Simulation summary

Compound	Case	Theory	Result
gas-phase ligand-exchange reaction WH3Cl2 + AlH3 → WH4Cl + AlH2Cl	-	ωB97X-D3(BJ)	distance between the newly bonded W and H atoms in the first product 1.70 Å; W-H Mayer BO (bond formed, product 1) 0.98; Hirshfeld charge of W in the first product 0.42 e; d(Al–Cl) of the new bond in the second product 2.10 Å; MBO of the newly formed Al–Cl bond in product 2 1.18; partial atomic charge of aluminum in the second product (Hirshfeld method) 0.52 e
the transition state of the gas-phase ligand exchange WH2Cp2 + SiH3N(CH3)2 → WH(N(CH3)2)Cp2 + SiH4	singlet path	ωB97X-D3(BJ)	r(W–H) for the bond being broken 2.26 Å; W-H Mayer bond order (breaking bond) 0.38; r(Si–N) for the bond being broken 1.85 Å; Si-N Mayer bond order (breaking bond) 0.71; forming W–N bond length 2.68 Å; Mayer bond order between the bond-forming W and N atoms 0.21